Calculated properties

formula  symmetry  case  method  remark  result
La8Ge3Se5  R-3m  -  MS1  -  electronic DOS in a window of about ±0.4 eV centered on the Fermi energy 0.293 states/eV per atom
Co4N  Pm-3m  Cd substituting for Co (14-fold site), 6.25% Cd  DFT (r2SCAN)  -  electronic DOS in a window of about ±0.4 eV centered on the Fermi energy 0.752 states/eV per atom; degree of spin polarisation around EF -74.58 %; net spin magnetisation per cell 24.43 Bohr magnetons; largest atomic spin magnetic moment 2.064 Bohr magnetons
MgScZr2C  #123  oxygen replacing carbon, 1 of 6 replaced  BEEF-vdW  -  electronic DOS in a window of about ±0.4 eV centered on the Fermi energy 0.644 states/eV per atom
Sr2Bi3  C2/m  Sn substituting for Bi (9-fold site), 1 in 15  hybrid DFT (HSE06)  -  electronic DOS in a window of about ±0.4 eV centered on the Fermi energy 0.344 states/eV per atom
LaAuSi  #194  copper replacing gold, with 12.5% copper  hybrid DFT (HSE06)  -  electronic DOS in a window of about ±0.4 eV centered on the Fermi energy 0.378 states/eV per atom
Ba2Pt3Zn6  #157  -  r2SCAN+D3(BJ)  -  electronic DOS in a window of about ±0.4 eV centered on the Fermi energy 0.367 states/eV per atom
Pd5Au  #12  neutral carbon interstitial, 36-site supercell  DFT (r2SCAN)  -  electronic DOS in a window of about ±0.4 eV centered on the Fermi energy 1.297 states/eV per atom
ordered Sn0.6Ge0.1Si0.3  #160  neutral vacant silicon site (next to 3 Si and 1 Sn), 30-site supercell  DFT (PBEsol)  doubtful: it relaxed to a cell whose proportions differ from the given one's by over 8%  electronic DOS in a window of about ±0.4 eV centered on the Fermi energy 0.269 states/eV per atom
NbSn3S8  #156  -  DFT (LDA)  -  electronic DOS in a window of about ±0.4 eV centered on the Fermi energy 0.207 states/eV per atom
Ba2Au4ZnGe3  #115  antimony replacing germanium (4-fold site), with 6.67% antimony  DFT (r2SCAN)  -  electronic DOS in a window of about ±0.4 eV centered on the Fermi energy 0.423 states/eV per atom
Ca4Ni  #166  copper replacing nickel, 1 of 7 replaced  r2SCAN+rVV10  -  electronic DOS in a window of about ±0.4 eV centered on the Fermi energy 0.701 states/eV per atom
Hf4Ti3C3N4  #160  boron replacing carbon (site 3 of 3), with 16.7% boron  DFT (PBEsol)  -  electronic DOS in a window of about ±0.4 eV centered on the Fermi energy 0.314 states/eV per atom
CaAcOsO6  #149  -  DFT (r2SCAN)  -  electronic DOS in a window of about ±0.4 eV centered on the Fermi energy 0.407 states/eV per atom; degree of spin polarisation around EF 80.87 %; largest atomic spin magnetic moment 0.536 Bohr magnetons
Si6CSn4Ge  P1  -  DFT (PBEsol)  -  electronic DOS in a window of about ±0.4 eV centered on the Fermi energy 0.110 states/eV per atom; E_mix (ref. Si6CGe5 and Si6CSn5, both C2) 21.48 meV/atom
Mo3Si5C8  R3m  P substituting for Si (site 4 of 5), 5% P  DFT (r2SCAN)  -  electronic DOS in a window of about ±0.4 eV centered on the Fermi energy 0.361 states/eV per atom
Hf8C3N2  #12  -  DFT (PBEsol)  -  electronic DOS in a window of about ±0.4 eV centered on the Fermi energy 0.377 states/eV per atom